First-principles data

Crystal; Space group; System; expt.; Functional; Remark; Calculated band gap E_g [eV]
ZrTiMo2Si2; Pmn21; -; -; MS0; -; 0.0
SnPt4Te10; C2/m; at 3 gigapascals; -; HSE06+D3(BJ); -; 0.0
Ni2SbPO8; Imm2; -; -; PBEsol; -; 0.0
CoNi2Sn8; P-1; -; -; AM05; -; 0.0
ordered Mg0.4Hg0.2Zn0.4S; I-4m2; -; -; HSE06; -; 2.6
Ba2PH; P4/nmm; constrained to the Ba2AsH lattice; -; evGW0@r2SCAN; -; 1.6
SnY4S7; P-3m1; at 0.5 gigapascals; -; B3PW91; -; 2.5
Cr3Au5; Cmmm; -; -; MS1; not the ground state; 0.0
ordered GaTe0.25Se0.75; Pm; -; -; LDA; -; 0.6
C4H4Cl2HgN2O; P2_1/c; -; -; r2SCAN+D3(BJ); -; 3.1
Tl2S5; C2/m; -; Tl2S5 (phase not stated): band gap 1.5 eV; r2SCAN; -; 0.5
ordered Sn0.5Ge0.5SSe; Cm; +2% (100) biaxial strain; -; HSE06+D3; -; 1.3